Simulation summary

## RuN4H14S2O6 (space group P21/c)
r²SCAN+rVV10 results
average Bader volume of Ru: 13.7 Å3
average Bader volume of O: 15.8 Å3
average Bader volume of N: 13.5 Å3
average Bader volume of H: 3.0 Å3
average Bader volume of S: 7.8 Å3

## Er5Ge3C (space group P63/mcm)
r2SCAN results
average Bader volume of Er: 16.5 Å3
average Bader volume of Ge: 31.5 Å3
average Bader volume of C: 16.8 Å3

## ThNa4S4 (space group C2/m)
r²SCAN+rVV10 results
average Bader volume of Na: 10.0 Å3
average Bader volume of Th: 21.0 Å3
average Bader volume of S: 38.7 Å3

## CuSm2RbSe4 (space group Cmcm)
r²SCAN+rVV10 results
average Bader volume of Rb: 26.0 Å3
average Bader volume of Sm: 18.6 Å3
average Bader volume of Cu: 14.8 Å3
average Bader volume of Se: 34.3 Å3

## In2MgSr (space group P4/mmm)
r2SCAN results
average Bader volume of Sr: 21.4 Å3
average Bader volume of Mg: 8.4 Å3
average Bader volume of In: 39.9 Å3

## CaBa3Ge2 (space group Ibam)
r2SCAN results
average Bader volume of Ba: 34.3 Å3
average Bader volume of Ca: 16.5 Å3
average Bader volume of Ge: 54.1 Å3

## Cu6ZrHf2 (space group P6/mmm)
r2SCAN results
average Bader volume of Hf: 14.3 Å3
average Bader volume of Zr: 14.3 Å3
average Bader volume of Cu: 15.2 Å3

## Pt6Ni3LaCa2 (space group R-3m)
r2SCAN results
average Bader volume of Ca: 12.5 Å3
average Bader volume of La: 20.1 Å3
average Bader volume of Ni: 12.6 Å3
average Bader volume of Pt: 20.8 Å3

## Rh3CaO4 (space group Pm-3n)
r2SCAN results
average Bader volume of Ca: 10.6 Å3
average Bader volume of Rh: 14.2 Å3
average Bader volume of O: 9.7 Å3

## ZrAu2Rb2Te4 (space group C222)
r²SCAN+rVV10 results
average Bader volume of Rb: 29.1 Å3
average Bader volume of Au: 28.2 Å3
average Bader volume of Zr: 16.1 Å3
average Bader volume of Te: 42.0 Å3

## Re3Pd (space group P63/mmc)
r2SCAN results
average Bader volume of Re: 14.5 Å3
average Bader volume of Pd: 14.6 Å3

## BaSrInGa (space group Amm2)
r2SCAN results
average Bader volume of Ba: 33.1 Å3
average Bader volume of Sr: 24.7 Å3
average Bader volume of Ga: 41.9 Å3

## RbNaHgI4 (space group P21/m)
r²SCAN+rVV10 results
average Bader volume of Rb: 30.6 Å3
average Bader volume of Na: 11.3 Å3
average Bader volume of Hg: 26.6 Å3
average Bader volume of I: 53.8 Å3

## Pt7Ca3Si4 (space group C2/m)
r2SCAN results
average Bader volume of Ca: 11.8 Å3
average Bader volume of Pt: 22.1 Å3
average Bader volume of Si: 11.9 Å3

## Sr3SiP4 (space group Pnma)
r2SCAN results
average Bader volume of Sr: 19.7 Å3
average Bader volume of Si: 10.5 Å3
average Bader volume of P: 31.8 Å3

## AlAgIrLa2 (space group P21/m)
r2SCAN results
average Bader volume of La: 24.3 Å3
average Bader volume of Ir: 29.6 Å3
average Bader volume of Ag: 31.9 Å3
average Bader volume of Al: 14.1 Å3